Computed values

1. CH3 adsorbed on Si-terminated tetragonal MoSi2(112) precovered with 2.4 (CH3)3CN per nm², 1.65 nm² cell: optB88-vdW//rev-vdW-DF2 (remark: the same calculation in rev-vdW-DF2 missed its lab check on clean surfaces) adsorption energy (negative if bound) -2.51 eV
2. dissociation of adsorbed SiH2Cl2 into adsorbed SiH2Cl and adsorbed Cl on the Si-terminated (10-12) surface of TaSi2 precovered with 9.2 Cl per nm², 1.53 nm² cell: harmonic transition-state theory on optB88-vdW//rev-vdW-DF2 (remark: the same calculation in rev-vdW-DF2 missed its lab check on clean surfaces' barriers; the layer has a lower arrangement that the search missed; the surface itself rearranges; counts from the reactant's rearranged layer; the top may be too high, as its layer is in a higher form than the reactant's; may include a further rebuilding of the surface; the layer is metastable; only an estimate, as no saddle converged) log10 of the reaction probability per collision from the gas (300 °C, if the layer doesn't block it) -28.5
3. Re in P63/mmc, Os migration by the vacancy mechanism, on Re's site, paired with a vacancy of Re: RPBE on r2SCAN geometries (remark: not checked against measurements) migration barrier (in all three dimensions) 2.11 eV, top of the highest hop in which the guest moves (above the lowest guest-vacancy pair) 2.11 eV, solute-vacancy binding energy (positive if they attract) 0.02 eV
4. Al(CH3)2 adsorbed on Al-terminated γ-TiAl(110) precovered with 8.8 Cl per nm², 1.37 nm² cell: RPBE//rev-vdW-DF2 (remark: the same calculation in rev-vdW-DF2 missed its lab check on clean surfaces; the surface itself rearranges; the layer rearranges into a lower form than its reference; an adsorbed state may be short-lived; the search may have missed a lower arrangement of the layer; may include a further rebuilding of the surface; the layer is metastable; it binds differently on the clean surface) change in adsorption energy from the clean surface (positive if weaker) 0.19 eV
5. Sc-substituted wurtzite Zn0.67Mg0.33O (cation-site fraction 4.17%) with compensating cation vacancies (cation-site fraction 2.08%), stress-free, one quasi-random Zn29Mg16Sc2O48 cell, lowest unconstrained path found for polarization reversal in 48 formula units: r2SCAN+rVV10 volume per cation site (at the transition state) 22.77 Å³, c/a ratio (at the transition state) 1.355, calculated band gap (at the transition state) 2.13 eV
6. amorphous InZnO_x (In/Zn = 1/3), 11 non-hydroxyl O atoms (those within 4 Å of the defect) at interstitial H (charge +1; as a hydroxyl; nearest metals Zn at 2.4 Å, Zn at 2.4 Å, Zn at 2.6 Å, Zn at 2.6 Å and In at 2.6 Å): r2SCAN (remark: not checked against measurements; a learned potential made the glass; without the cell's charged background, about 0.2 eV higher per unit of positive charge) mean initial-state O 1s binding-energy shift (relative to the same atoms without the defect) 0.07 eV
7. In dangling bond (back-bonded to two P and one O) near the Al2O3/In-terminated InP(001) interface, 0.4 Å into the InP from interface 2, the lower cation-terminated (001) face of InP against Al2O3, total charge 0, reaction: In-H + H2O → In-OH + H2: r2SCAN (remark: one path at one site in one model; an end point may not be fully relaxed; not checked against measurements) reverse barrier 1.23 eV
8. ordered Hf0.5Zr0.5O2 in Pc, (W_Hf–V_O) defect complex, polar orthorhombic phase, Hf and Zr in alternate (001) planes, charge 0, spin 1, on the O site with 2 Hf and 2 Zr at a mean 2.19 Å, about C1 symmetry, nucleus: Zr with 6 O at 2.04 to 2.36 Å, 3.3 Å from the atom with the most spin: HSE06 (remark: hardly checked against measurements for such a metal; the isotropic part is numerically unsure by about 3 MHz; the isotropic part lacks core polarization) principal ⁹¹Zr hyperfine value (smallest in size) 5.80 MHz, principal ⁹¹Zr hyperfine value (middle in size) 6.11 MHz, principal ⁹¹Zr hyperfine value (largest in size) 8.60 MHz